First-principles data

otherwise bare Si(001)-(2×1) strained −3.0% in plane, reaction Cl* + H* → HCl(g) (recombinative desorption) at neighbouring atoms of two dimers in one row (Si-Cl and Si-H), lateral cell area of 2.22 nm²
functional: r²SCAN+rVV10
remark: a state with two lone dangling bonds may have a lower, spin-polarized form
zero-point correction to the reaction energy (to the separated products): -0.09 eV